crystal; case; functional; result
transition state for conversion of MoF₆ and HCl into MoClF₅ and HF by homogeneous vapor-phase protonolysis; singlet PES; ωB97X-D3(BJ); "length of the developing hydrogen–fluorine bond 1.23 angstrom; Mayer bond order (MBO) of the H–F bond being formed 0.34"
homogeneous gas-phase protolytic reaction between RuF₅ and N₂H₄ producing Ru(NH₂NH)F₄ and HF; -; ωB97X-D3(BJ); "H-F bond length in the second product (bond formed by the reaction) 0.93 angstrom; Mayer bond order of the second product's new hydrogen–fluorine bond 0.97"
transition state for conversion of NbF₅ and HCOOH into Nb(HCOO)F₄ and HF by homogeneous vapor-phase protonolysis; singlet PES; ωB97X-D3(BJ); "length of the developing hydrogen–fluorine bond 0.97 angstrom; Mayer bond order (MBO) of the H–F bond being formed 0.84"
transition state for conversion of WOF₄ and HCl into WOClF₃ and HF by homogeneous vapor-phase protonolysis; singlet PES; ωB97X-D3(BJ); "length of the developing hydrogen–fluorine bond 1.10 angstrom; Mayer bond order (MBO) of the H–F bond being formed 0.53"
the gas-phase reaction MoOF4 + Si(OH)(NH2)3 → MoO(OSi(NH2)3)F3 + HF; "second reactant: a molecular model of a silanol on nitride; surface modeled: silicon nitride"; ωB97X-D3(BJ); "H-F bond length in the second product (bond formed by the reaction) 0.93 angstrom; Mayer bond order of the second product's new hydrogen–fluorine bond 0.97"
encounter complex in the gas-phase protolytic reaction of GaF₃ with HCOOH yielding Ga(HCOO)F₂ and HF; multiplicity = 1; ωB97X-D3(BJ); "r_H–F (bond formed during the reaction) 1.50 angstrom; H-F Mayer bond order (bond formed by the reaction) 0.17"
transition state for conversion of TaF₅ and HCl into TaClF₄ and HF by homogeneous vapor-phase protonolysis; singlet PES; ωB97X-D3(BJ); "length of the developing hydrogen–fluorine bond 1.20 angstrom; Mayer bond order (MBO) of the H–F bond being formed 0.39"
MoF₆···Si(NH₂)₄ reactant complex leading to Mo(NHSi(NH₂)₃)F₅ and HF in the gas phase; "singlet; second reactant: a molecular model of an amino group; surface modeled: silicon nitride"; ωB97X-D3(BJ); "r_H–F (bond formed during the reaction) 2.27 angstrom; H-F Mayer bond order (bond formed by the reaction) 0.00"